Calculated properties

Within r²SCAN+D3(BJ), orthorhombic HgBe$_3$S$_2$Se$_2$ (space group #25) (remark: doubtful) is found to have a hole effective mass m$_h$* harmonically averaged over directions of 0.681 m_e.
Within MACE-MPA-0+D3(BJ) (machine-learned potential), tetragonal SnAl$_2$HfO$_6$ (space group #123) is found to have a volume per atom of 10 Å3/atom.
orthorhombic WMoSiN (space group #25) ([010] axis strained uniaxially by +2%) was studied in PBE, where its volume per atom equals 13 Å3/atom.
2H-tungsten ditelluride (space group #194) was studied in rev-vdW-DF2, where its volume per atom equals 25 Å3/atom.